First-principles data

compound	space group	case	method	remark	site energy at 0.0 Å from the fault center (hexagonal stacking) [eV]	site energy at 2.4 Å from the fault center (cubic stacking) [eV]	site energy at 4.8 Å from the fault center (cubic stacking) [eV]
cubic Ag (silver)	Fm3̄m	Al replacing Ag at the coherent twin interface with (111) twin plane, vs. its position in the bulk host	r2SCAN (VASP)	not checked against measurements	-0.020	0.001	0.000